First-principles data

hexagonal In<sub>5</sub>FeY<sub>3</sub> (P-62m, #189) / HSE06 hybrid DFT (remark: not the ground state) / density of states N(E) averaged over approximately E<sub>F</sub> ± 0.2 eV 0.335 states/eV per atom / spin polarization ratio near the Fermi energy 6.32 % / highest spin moment of any atom 3.260 Bohr magnetons
rhombohedral AgCoY<sub>2</sub>O<sub>6</sub> (R-3, #148), in the Y<sub>2</sub>CoCuO<sub>6</sub> lattice / r2SCAN meta-GGA (remark: doubtful) / highest spin moment of any atom 0.585 Bohr magnetons